* Mg₂Os(CN)₆ (P-31m): r²SCAN+rVV10 formation enthalpy -0.3 eV per atom
* Sr₃As₁₂P₂ (P2₁/c): r²SCAN+rVV10 formation enthalpy -0.5 eV per atom
* BaPtCd (F-43m): r²SCAN+rVV10 density 8.26 g/cm3, ΔE vs. competing phases 196 meV per atom, cohesive energy Ec 3.72 eV per atom, DOS(EF) 0.46 per eV per atom
* dithallium tritelluride (Pnma): DFT (r2SCAN) electronic dielectric constant 15.49, frequency of the softest optical mode at the Brillouin-zone center -11 cm^-1, highest zone-centre vibrational frequency including the LO shift 155 cm^-1